DFT results

According to r²SCAN, CoIr (P-6m2) (remark: metallic, and in good metals electrons carry most of the heat) has a bulk-to-shear modulus ratio of 1.95, a longitudinal acoustic velocity of 5.46 km s⁻¹, a transverse wave speed c_T of 3.01 km s⁻¹, a Debye-averaged speed of sound of 3.36 km s⁻¹, a Debye temperature T_D of 426 K and a minimum lattice contribution to the thermal conductivity of 1.2 W/mK.
At the r²SCAN level, Li4ScIn3Si8O24 (P2) shows a number of 3d electrons per scandium atom in filled states of 1.1, a centre of gravity of the occupied Sc 3d states with respect to the top of the valence band of -2.73 eV, a number of 5s electrons per indium atom in filled states of 0.5, a centre of gravity of the occupied In 5s states with respect to the top of the valence band of -5.19 eV, a number of 5p electrons per indium atom in filled states of 0.7 and a centre of gravity of the occupied In 5p states with respect to the top of the valence band of -3.50 eV.
At the HSE06 level, Mn(SO4)Cl (C2/c) shows a calculated direct gap E_g^dir of 2.58 eV.
At the r²SCAN level, IrAgZn2 (Fm-3m) shows a partial DOS of Ir 5d states at E_F per eV and Ir atom of 0.51, a partial DOS of Ag 4d states at E_F per eV and Ag atom of 0.075 and a partial DOS of Zn 3d states at E_F per eV and Zn atom of 0.011.
At the r²SCAN level, In3Sn2 (R-3m) shows a CIE 1976 lightness of 95, a color coordinate a* of 0.00, a colour coordinate b* of 0.00 and a metric chroma C*_ab of 0.00.
At the r2SCAN+rVV10 level, Fr2VS2 (Ibam) shows an E_f of -1.2 eV per atom.
At the r²SCAN level, Mg2ZrZn3 (P4/mmm) shows a real dielectric function ε_1(633 nm) of -6.3 and an imaginary part of the dielectric constant at a wavelength of 633 nm of 23.
According to r²SCAN, Y6RuRh5 (Cmmm) has a partial DOS of Y 4d states at E_F per eV and Y atom of 0.27, a partial DOS of Ru 4d states at E_F per eV and Ru atom of 0.36 and a partial DOS of Rh 4d states at E_F per eV and Rh atom of 0.34.